DFT results

the gas-phase dissociative ionization e⁻ + Hf(SiMe3)Cl3 → HfCl3⁺ + SiMe3 + 2 e⁻ was studied in ωB97M-V//ωB97X-D3(BJ) (remark: not checked against measurements), where its thermochemical threshold Eth(0 K) equals 10.53 eV.
the reaction AlH₃(CO)(g) + e⁻ → AlH₃⁻(g) + CO(g) was studied in CCSD(T)//ωB97X-D3(BJ) (remark: not checked against measurements), where its thermochemical threshold Eth(0 K) equals 0.03 eV.
Within PBE0-D3(BJ)//ωB97X-D3(BJ), the gas-phase dissociative ionization e⁻ + Hmmp → CH3OCH2C(CH3)2 + OH⁺ + 2 e⁻ (parent molecule: 1-methoxy-2-methyl-2-propanol) is found to have a thermochemical threshold Eth(0 K) of 16.87 eV.
the gas-phase dissociative electron attachment e⁻ + InMe2(O2CH) → InMe(O2CH)⁻ + CH3 was studied in PBE0-D3(BJ)//ωB97X-D3(BJ) (remark: not checked against measurements), where its thermochemical threshold Eth(0 K) equals 0.86 eV.
Within PBE0-D3(BJ)//ωB97X-D3(BJ), the gas-phase DEA reaction GaClI + e⁻ → GaCl + I⁻ (remark: not checked against measurements) is found to have a thermochemical threshold Eth(0 K) of -1.93 eV.
the TaF₂⁺ + OH⁻ channel in the electron-impact ion-pair dissociation of gas-phase TaF₂(OH) was studied in B2GP-PLYP-D3(BJ)//ωB97X-D3(BJ) (remark: not checked against measurements), where its thermochemical threshold Eth(0 K) equals 11.93 eV.
Within r²SCAN-D4//ωB97X-D3(BJ), the gas-phase dissociative electron attachment e⁻ + Pt(MeCp)Me3 → PtMe3⁻ + MeCp (remark: not checked against measurements) is found to have a thermochemical threshold Eth(0 K) of 1.23 eV.
Within B2GP-PLYP-D3(BJ)//ωB97X-D3(BJ), the gas-phase electron-impact dissociative ionization Fe(CO)₃(OH₂) + e⁻ → CO⁺ + Fe(CO)₂(OH₂) + 2e⁻ (remark: not checked against measurements; spin-contaminated) is found to have a thermochemical threshold Eth(0 K) of 15.87 eV.
the gas-phase dissociative electron attachment e⁻ + RuMe(CO) → RuMe⁻ + CO was studied in B2GP-PLYP-D3(BJ)//ωB97X-D3(BJ) (remark: not checked against measurements), where its thermochemical threshold Eth(0 K) equals 1.68 eV.
Within CCSD(T)//ωB97X-D3(BJ), the gas-phase DI channel e⁻ + HfCl₂(NH₃) → 2e⁻ + HfCl(NH₃)⁺ + Cl (remark: not checked against measurements) is found to have a thermochemical threshold Eth(0 K) of 10.78 eV.
the gas-phase DI channel e⁻ + SFCl → 2e⁻ + SF⁺ + Cl was studied in CCSD(T)//ωB97X-D3(BJ) (remark: not checked against measurements), where its thermochemical threshold Eth(0 K) equals 12.85 eV.
Within CCSD(T)//ωB97X-D3(BJ), the gas-phase dissociative electron attachment e⁻ + CF3SH → CF3⁻ + SH (parent molecule: trifluoromethanethiol) (remark: not checked against measurements) is found to have a thermochemical threshold Eth(0 K) of 1.51 eV.
the gas-phase dissociative electron attachment e⁻ + n-C4F9 → n-C3F7⁻ + CF2 (parent molecule: nonafluorobutyl radical) was studied in B2GP-PLYP-D3(BJ)//ωB97X-D3(BJ) (remark: not checked against measurements), where its thermochemical threshold Eth(0 K) equals 0.32 eV.
the gas-phase DI channel e⁻ + AlH(SiH₃) → 2e⁻ + Al(SiH₃)⁺ + H was studied in r²SCAN-D4//ωB97X-D3(BJ) (remark: not checked against measurements), where its thermochemical threshold Eth(0 K) equals 9.65 eV.
the gas-phase dissociative electron attachment e⁻ + MoCl(PMe3) → Mo(PMe3) + Cl⁻ was studied in r²SCAN-D4//ωB97X-D3(BJ) (remark: not checked against measurements; a ground state's spin is unsure), where its thermochemical threshold Eth(0 K) equals 1.45 eV.
the gas-phase electron-impact dissociative ionization NbOBr + e⁻ → O⁺ + NbBr + 2e⁻ was studied in B2GP-PLYP-D3(BJ)//ωB97X-D3(BJ) (remark: not checked against measurements), where its thermochemical threshold Eth(0 K) equals 21.37 eV.
the gas-phase dissociative ionization e⁻ + Ni(dmap) → Ni⁺ + dmap + 2 e⁻ (dmap: 1-dimethylamino-2-propoxo) was studied in ωB97M-V//ωB97X-D3(BJ) (remark: not checked against measurements; the double hybrid and the other functionals disagree), where its thermochemical threshold Eth(0 K) equals 11.25 eV.
the gas-phase dissociative electron attachment e⁻ + GeOCl → GeO⁻ + Cl was studied in ωB97M-V//ωB97X-D3(BJ) (remark: not checked against measurements), where its thermochemical threshold Eth(0 K) equals 1.17 eV.
the gas-phase DEA reaction GeHI₃ + e⁻ → GeI₃ + H⁻ was studied in ωB97M-V//ωB97X-D3(BJ) (remark: not checked against measurements), where its thermochemical threshold Eth(0 K) equals 2.19 eV.
Within CCSD(T)//ωB97X-D3(BJ), the gas-phase dissociative ionization e⁻ + InH3(C2H4) → InH2(C2H4) + H⁺ + 2 e⁻ (remark: not checked against measurements) is found to have a thermochemical threshold Eth(0 K) of 16.63 eV.
the gas-phase DEA reaction IrCl(PF₃) + e⁻ → Ir(PF₃) + Cl⁻ was studied in PBE0-D3(BJ)//ωB97X-D3(BJ) (remark: not checked against measurements), where its thermochemical threshold Eth(0 K) equals -0.05 eV.
the gas-phase electron-impact dissociative ionization CHF₂CN + e⁻ → F⁺ + CHFCN + 2e⁻ (parent molecule: difluoroacetonitrile) was studied in ωB97M-V//ωB97X-D3(BJ), where its thermochemical threshold Eth(0 K) equals 21.97 eV.
Within r²SCAN-D4//ωB97X-D3(BJ), the gas-phase electron-impact dissociative ionization ZrClI + e⁻ → Cl⁺ + ZrI + 2e⁻ (remark: not checked against measurements; a ground state's spin is unsure) is found to have a thermochemical threshold Eth(0 K) of 18.28 eV.
Within PBE0-D3(BJ)//ωB97X-D3(BJ), the gas-phase dissociative ionization e⁻ + SiCl(OMe)3 → SiCl(OMe)2 + OCH3⁺ (rearranged) + 2 e⁻ (remark: not checked against measurements) is found to have a thermochemical threshold Eth(0 K) of 12.30 eV.